DFT results

HSE06 on r²SCAN geometries run on Ga-Zn-O in the amorphous phase (Ga:Zn at. ratio 1:2), O atom (bonded to 1 Ga and 2 Zn; to 2 Ga and 2 Zn without the defect; 3.09 Å from the defect) at interstitial H (charge -1; as H on metal; nearest metals Zn at 1.6 Å, Zn at 1.8 Å, Ga at 2.8 Å, Ga at 2.9 Å and Ga at 3.1 Å) (remark: such values missed their lab check; a learned potential made the glass; usually not the lowest form at this charge) finished: ¹⁷O NMR quadrupolar coupling parameter C_Q = -3.49 MHz
ωB97M-V/SMD//B3LYP-D4 run on OH⁻ attack on a SiF3-SnH3 cluster representing SiGeSn with Si–Sn bond rupture in aqueous medium, 3 additional explicit water molecules, 1 M etchant, associative mechanism (remark: this method missed its lab check) finished: ΔE_el(TS4, H transfer) vs. separated reactants = -133.0 kJ/mol, electronic energy of the fourth intermediate relative to the separated reactants (with the bond broken and a new group on the center) = -149.4 kJ/mol, electronic energy of the fifth transition state relative to the separated reactants (H transfer) = -129.9 kJ/mol, relative electronic energy of the product complex (separated reactants set to zero) = -229.7 kJ/mol
r2SCAN run on cubic Nb (niobium) (#229), unsupported 1.17-nm-thick nanosheet with (110) faces, made, 5 atomic layers thick, [001] transport direction, T = 300 K (remark: not checked against measurements) finished: ballistic conductance per unit width G/W = 24.8 G₀/nm, area-specific ballistic conductance G_bal/A = 1.64 ×10¹⁵ S/m², ballistic conductance per unit area relative to bulk = 0.859, conductivity relative to bulk at the same constant relaxation time = 0.801
ωB97M-V without VV10//ωB97X-D3(BJ) run on gaseous Mo(PhEt), name: (ethylbenzene)molybdenum (remark: not checked against measurements) finished: mean electronic polarisability at zero frequency = 19.6 Å³